Relaxed structures from a DFT study of the reaction CH3C(CH2)(CH3)N* → CH3C(CH2)CH3* + N* on Si-terminated Mo3Si(110) precovered with 14.8 N per nm²

They can include metastable forms and reference structures, such as a clean host or a free molecule. Learned potentials proposed many of the starting structures, and made any amorphous part.

A slab (Mo48N20Si24), relaxed in rev-vdW-DF2 with the first 32 atoms held:
92
Lattice="11.9807 0 0 -3.9936 11.2955 0 0 0 25" pbc="T T F"
Si 5.99 0 6
Si 9.984 1.412 6
Si 1.997 2.824 6
Si 5.99 4.236 6
Si -1.997 5.648 6
Si 1.997 7.06 6
Si 5.99 8.472 6
Si -1.997 9.884 6
Mo 0.499 0.706 6.865
Mo 3.494 0.706 6.865
Mo -0.499 3.53 6.865
Mo 8.486 3.53 6.865
Mo 4.493 6.354 6.865
Mo 7.488 6.354 6.865
Mo 0.499 9.178 6.865
Mo 3.494 9.178 6.865
Mo 7.987 0.706 7.729
Mo 5.99 2.118 7.729
Mo 3.994 3.53 7.729
Mo 1.997 4.942 7.729
Mo 0 6.354 7.729
Mo -1.997 7.766 7.729
Mo 7.987 9.178 7.729
Mo 5.99 10.589 7.729
Mo 1.498 2.118 8.594
Mo 10.483 2.118 8.594
Mo 6.489 4.942 8.594
Mo 9.485 4.942 8.594
Mo 2.496 7.766 8.594
Mo 5.491 7.766 8.594
Mo -1.498 10.589 8.594
Mo 1.498 10.589 8.594
Si 3.987 1.452 9.412
Si 7.984 2.801 9.388
Si 0.045 4.263 9.387
Si 3.998 5.591 9.432
Si 7.999 7.077 9.375
Si -0.007 8.437 9.413
Si 4.016 9.932 9.446
Si 7.902 11.288 9.465
Mo -1.434 6.407 10.342
Mo 6.584 0.732 10.393
Mo -2.543 9.022 10.404
Mo 9.362 0.729 10.462
Mo 5.458 3.321 10.541
Mo 1.516 6.292 10.474
Mo 6.495 9.266 10.522
Mo 2.522 3.594 10.594
Mo 7.845 4.933 10.902
Mo 1.985 0.613 10.966
Mo 9.96 3.669 10.957
Mo 5.95 6.415 11.01
Mo 3.962 7.873 11.02
Mo -0.016 10.551 11
Mo 0.018 2.203 11.122
Mo 1.93 9.163 11.119
N 8.131 8.833 11.886
N 6.05 1.841 11.97
N 4.034 3.596 12.065
Mo -0.455 7.857 12.124
Mo 3.806 5.477 12.196
Mo 7.673 10.887 12.177
Mo 4.043 1.683 12.275
N 1.182 3.429 12.322
N 5.944 9.877 12.52
N 8.739 1.176 12.608
Mo 7.526 2.935 12.641
Mo 4.024 10.523 12.56
Mo 1.03 5.268 12.742
Si 9.949 5.361 12.87
Si 10.145 2.053 12.954
N -2.514 11.262 13.021
N -0.296 1.484 13.219
N 9.634 3.648 13.193
N 5.654 6.43 13.202
Si -1.247 10.154 13.159
Si 1.534 1.795 13.268
Si 7 5.359 13.319
Si 2.647 7.583 13.265
Si 5.784 8.223 13.327
N 4.08 8.527 13.259
N 1.291 8.614 13.266
N 0.151 11.176 13.332
N -0.547 6.068 13.405
Si 1.611 10.316 13.409
N 8.542 6.173 13.558
Mo 8.632 8.106 13.614
N 2.569 5.958 13.791
N -1.594 8.721 13.984
N 6.851 3.812 14.063
N 3.022 10.933 14.061
N 7.098 8.498 14.471
